First-principles data

crystal; space group; case; theory; result
PdTlO2; Imma; -; PBEsol; net magnetic moment 0.0 μB per atom
TiMgTeO6; P-31c; -; HSE06; "calculated least direct gap 4.31 eV; calculated band gap with spin-orbit coupling 4.26 eV"
Zn3Sc3N; Fd-3m; -; r2SCAN; net magnetic moment 0.0 μB per atom
NiNdO3; Pnma; -; r²SCAN+U; "shear modulus 78 GPa; Young's modulus 203 GPa"
Sn10Ga3Zn3Ni8 (0001); R3m; slab: large; r2SCAN; "adsorption energy of H by r2SCAN 0.11 eV; adsorption energy of CO by r2SCAN -0.77 eV; adsorption energy of H less that of CO by r2SCAN 0.88 eV"
Sn2Pd (110); I4_1/acd; -; r2SCAN; work function 4.4 eV
HfSb2O7; C2/c; -; HSE06; calculated band gap 3.4 eV
Ta2Sb (001); P4/nmm; -; r2SCAN; surface energy 0.1 J/m²
ZnCa4O5; R-3m; -; DD-r²SCANH with spin-orbit coupling; excess of the least direct gap over the band gap by DD-r2SCANH 0.06 eV
Ni3GaSb; P-6m2; -; r2SCAN; volume 14 Å³ per atom
Hf2B2O7; P-1; -; r2SCAN; net magnetic moment 0.0 μB per atom
La3CTe (102); Pnma; -; PBEsol; work function 3.0 eV
Ga2GeSiSe2; R3m; -; HSE06; "calculated least direct gap 1.32 eV; calculated band gap with spin-orbit coupling 1.30 eV"
Zn2Ru3Si; P-3m1; -; r2SCAN; volume 13 Å³ per atom
Be17Nb2; C2/m; -; r2SCAN; volume 9 Å³ per atom
CdMg2Te3 (33-1); Cc; -; r2SCAN; surface energy 0.3 J/m²